Calculated properties

## non-crystalline In2O3, In atom (bonded to 4 O; 3.83 Å from the defect) at interstitial H (charge -1; as H on metal; nearest metals In at 1.8 Å, In at 2.0 Å, In at 2.5 Å, In at 3.3 Å and In at 3.7 Å)
r²SCAN results
remark: not checked against measurements; a learned potential made the glass; usually not the lowest form at this charge; without the cell's charged background, about 0.2 eV higher per unit of positive charge; with the core hole its sign may differ
initial-state ΔBE(In 1s) vs. the In mean in the defect-free film: 0.06 eV
initial-state ΔBE(In 1s) vs. the same atom without the defect: -0.06 eV